- bixbyite In2O3 (space group Ia-3), Ga on In's site next to N on O's site, charge 0, spin 1/2, on the In site with 6 O at a mean 2.19 Å, about C1 symmetry, nucleus: In with 5 O at 2.10 to 2.22 Å and 1 N at 2.49 Å, 2.49 Å from the atom with the most spin: DFT-HSE06 (remark: the isotropic part lacks core polarization) A(¹¹⁵In) principal value (smallest in magnitude) -172 MHz, intermediate-magnitude principal value of the ¹¹⁵In hyperfine tensor -211 MHz, A(¹¹⁵In) principal value (largest in magnitude) -213 MHz
- InGaZnO<sub>4</sub> (space group P2/m, #10), W substitutional on Ga, Ga and Zn ordered in rows, charge +2, spin 1/2, about Cs symmetry, nucleus: In with 6 O at 2.15 to 2.32 Å, 3.73 Å from the atom with the most spin: DFT-HSE06 (remark: sensitive to the k-mesh; the isotropic part lacks core polarization) A(¹¹⁵In) principal value (smallest in magnitude) 75.2 MHz, intermediate-magnitude principal value of the ¹¹⁵In hyperfine tensor 75.5 MHz, A(¹¹⁵In) principal value (largest in magnitude) 87.1 MHz
- zinc-blende InP (space group F-43m, #216), defect pair of a N substitutional on P and an O substitutional on P, charge 0, spin 1/2, about Cs symmetry, nucleus: In with 4 P at 2.56 Å, 4.25 Å from the atom with the most spin, mean of 2 alike: DFT-HSE06 (remark: the isotropic part lacks core polarization) A(¹¹⁵In) principal value (smallest in magnitude) 100 MHz, intermediate-magnitude principal value of the ¹¹⁵In hyperfine tensor 102 MHz, A(¹¹⁵In) principal value (largest in magnitude) 118 MHz